optB88-vdW on rev-vdW-DF2 geometries gives an ordered monolayer of the amine C4H11N (R-NH2 → RNH2*, R = butyl) on clean Cu(111) (molecules packed at 4.55 per nm², 1 to a cell) (remark: this kind of calculation missed its lab check; such changes were mostly too negative; noisy by about 0.05 eV) a coating-induced work function change of -2.83 eV.